{"formula": "Cu/Rh(111) (single adatom, 1.5% biaxial tensile strain)", "xc": "transition-state theory on r2SCAN+rVV10 with PBEsol's prefactor", "remark": "not checked against measurements; the slab's magnetism may be an artefact; only a scale, as the barrier is under 3 kT", "site-to-site jump frequency per path along the easiest direction at 250 °C [s⁻¹]": 1.3e+11, "site-to-site jump frequency per path along the easiest direction at 400 °C [s⁻¹]": 2.4e+11}
{"formula": "a single Cu adatom on two layers of pseudomorphic Ir on Ru(0001)", "xc": "transition-state theory on r2SCAN+rVV10", "remark": "not checked against measurements; the program warned about an electronic state; the added element's arrangement is assumed; only a scale, as the barrier is under 3 kT", "site-to-site jump frequency per path along the easiest direction at 400 °C [s⁻¹]": 1.4e+11}
{"formula": "Rh adatom on Ir(111)", "xc": "transition-state theory on r2SCAN+rVV10", "remark": "this method missed its lab check on barriers", "site-to-site jump frequency per path along the easiest direction at 25 °C [s⁻¹]": 4.5e+08, "site-to-site jump frequency per path along the easiest direction at 100 °C [s⁻¹]": 2.6e+09, "site-to-site jump frequency per path along the easiest direction at 250 °C [s⁻¹]": 1.8e+10, "site-to-site jump frequency per path along the easiest direction at 400 °C [s⁻¹]": 5.5e+10}
{"formula": "a single Pt adatom on Cu(100) under 1.5% of biaxial tension", "xc": "transition-state theory on r2SCAN+rVV10", "remark": "not checked against measurements", "site-to-site jump frequency per path along the easiest direction at 25 °C [s⁻¹]": 2.2e-06, "site-to-site jump frequency per path along the easiest direction at 100 °C [s⁻¹]": 0.0095, "site-to-site jump frequency per path along the easiest direction at 250 °C [s⁻¹]": 130, "site-to-site jump frequency per path along the easiest direction at 400 °C [s⁻¹]": 26000}
{"formula": "a single Cu adatom on Co(0001) with Mo in a quarter of its top layer", "xc": "transition-state theory on RPBE", "remark": "not checked against measurements; the added element's arrangement is assumed", "site-to-site jump frequency per path along the easiest direction at 25 °C [s⁻¹]": 1e+08, "site-to-site jump frequency per path along the easiest direction at 100 °C [s⁻¹]": 7.2e+08, "site-to-site jump frequency per path along the easiest direction at 250 °C [s⁻¹]": 6.8e+09, "site-to-site jump frequency per path along the easiest direction at 400 °C [s⁻¹]": 2.4e+10}
{"formula": "a single Ta adatom on Mo(110)", "xc": "transition-state theory on PBEsol with r2SCAN+rVV10's prefactor", "remark": "the same calculation in r2SCAN+rVV10 missed its lab check on barriers", "site-to-site jump frequency per path along the easiest direction at 25 °C [s⁻¹]": 1300, "site-to-site jump frequency per path along the easiest direction at 100 °C [s⁻¹]": 82000, "site-to-site jump frequency per path along the easiest direction at 250 °C [s⁻¹]": 9.6e+06, "site-to-site jump frequency per path along the easiest direction at 400 °C [s⁻¹]": 1.3e+08}
{"formula": "single W adatom on W(110) with a 3:1 W:Cu mixed surface layer", "xc": "transition-state theory on RPBE with r2SCAN+rVV10's prefactor", "remark": "not checked against measurements; the added element's arrangement is assumed", "site-to-site jump frequency per path along the easiest direction at 25 °C [s⁻¹]": 4.8e-10, "site-to-site jump frequency per path along the easiest direction at 100 °C [s⁻¹]": 1.1e-05, "site-to-site jump frequency per path along the easiest direction at 250 °C [s⁻¹]": 1.1, "site-to-site jump frequency per path along the easiest direction at 400 °C [s⁻¹]": 610}
{"formula": "lone F adatom on Ti-terminated TiN(111) with nothing else adsorbed", "xc": "transition-state theory on r2SCAN+rVV10 with rev-vdW-DF2's prefactor", "remark": "this method missed its lab check on barriers; the program warned about an electronic state; the slab's magnetism may be an artefact", "site-to-site jump frequency per path along the easiest direction at 25 °C [s⁻¹]": 380000, "site-to-site jump frequency per path along the easiest direction at 100 °C [s⁻¹]": 1e+07, "site-to-site jump frequency per path along the easiest direction at 250 °C [s⁻¹]": 4.3e+08, "site-to-site jump frequency per path along the easiest direction at 400 °C [s⁻¹]": 3.4e+09}
{"formula": "a single Cr adatom on bare θ-TaN(0001), ending in Ta", "xc": "transition-state theory on r2SCAN+rVV10 with rev-vdW-DF2's prefactor", "remark": "this method missed its lab check on barriers; the program warned about an electronic state; the slab's magnetism may be an artefact", "site-to-site jump frequency per path along the easiest direction at 25 °C [s⁻¹]": 4.7e+10, "site-to-site jump frequency per path along the easiest direction at 100 °C [s⁻¹]": 1e+11}
{"formula": "Ni/Cl/Si(100)-(2×1) (single Ni adatom, one Cl per dimer atom)", "xc": "transition-state theory on rev-vdW-DF2 with r2SCAN+rVV10's prefactor", "remark": "the same calculation in r2SCAN+rVV10 missed its lab check on barriers; it lies within the top layers, so is no ordinary adatom", "site-to-site jump frequency per path along the easiest direction at 25 °C [s⁻¹]": 2.1e-06, "site-to-site jump frequency per path along the easiest direction at 100 °C [s⁻¹]": 0.012, "site-to-site jump frequency per path along the easiest direction at 250 °C [s⁻¹]": 230, "site-to-site jump frequency per path along the easiest direction at 400 °C [s⁻¹]": 53000}
{"formula": "Co adatom on Ta(110)", "xc": "transition-state theory on RPBE with r2SCAN+rVV10's prefactor", "remark": "the same calculation in r2SCAN+rVV10 missed its lab check on barriers; functionals disagree on its spin", "site-to-site jump frequency per path along the easiest direction at 25 °C [s⁻¹]": 4800, "site-to-site jump frequency per path along the easiest direction at 100 °C [s⁻¹]": 270000, "site-to-site jump frequency per path along the easiest direction at 250 °C [s⁻¹]": 2.7e+07, "site-to-site jump frequency per path along the easiest direction at 400 °C [s⁻¹]": 3.4e+08}
{"formula": "a single O adatom on bare GaN(10-10)", "xc": "transition-state theory on PBEsol with r2SCAN+rVV10's prefactor", "remark": "the same calculation in r2SCAN+rVV10 missed its lab check on barriers; the program warned about an electronic state", "site-to-site jump frequency per path along the easiest direction at 25 °C [s⁻¹]": 9.1e-08, "site-to-site jump frequency per path along the easiest direction at 100 °C [s⁻¹]": 0.0012, "site-to-site jump frequency per path along the easiest direction at 250 °C [s⁻¹]": 56, "site-to-site jump frequency per path along the easiest direction at 400 °C [s⁻¹]": 23000}